PET-OMat-S (machine-learned potential) gives monoclinic SnGe₂Te₆ in C2/c, No. 15 a K0 of 16 GPa.
PET-MAD-S 1.6 (machine-learned potential) predicts that tetragonal Y₅Cd in P4/mmm, No. 123 has a K0 of 41 GPa.
HSE06 hybrid DFT gives trigonal PtAuGa₂ in P3̄m1, No. 164 a K0 of 116 GPa.
r2SCAN meta-GGA predicts that Y6Au4AlGa in I4/mmm has a K0 of 83 GPa.
MACE-MPA-0 (machine-learned potential) predicts that HfZrMo in I4mm has a K0 of 117 GPa.
DFT (PBEsol) predicts that monoclinic Cd₂Hg₂SiGeSe₈ in C2, No. 5 has a K0 of 35 GPa.
MACE-MPA-0 (machine-learned potential) predicts that orthorhombic SrIn₅ in Cmmm, No. 65 has a K0 of 29 GPa.
MACE-MPA-0 (machine-learned potential) predicts that triclinic BaSr₃In₂Ga₂O₁₀ in P1, No. 1 has a K0 of 94 GPa.
MACE-MPA-0 (machine-learned potential) predicts that AgCuTeO in P4/nmm has a K0 of 46 GPa.
DFT (PBEsol) gives orthorhombic Au₈Ag₃Ga₂ in Cmmm, No. 65 a K0 of 121 GPa.
PET-OMat-S (machine-learned potential) gives tetragonal CdIn₂SiAs₄ in I4̄2m, No. 121 a K0 of 53 GPa.
HSE06 hybrid DFT predicts that rhombohedral BaMgZn₂ in R3̄m, No. 166 has a K0 of 30 GPa.
PET-MAD-S 1.6 (machine-learned potential) gives NbMo3N4 in P3m1 a K0 of 262 GPa.
rVV10 predicts that monoclinic TaWS₂Se₂ in Cm, No. 8 has a K0 of 54 GPa.
HSE06 hybrid DFT predicts that LaAuGa2Al4 in P4/mmm has a K0 of 88 GPa.
PET-OMat-S (machine-learned potential) gives monoclinic LaZnGa₃ in P2₁/m, No. 11 a K0 of 61 GPa.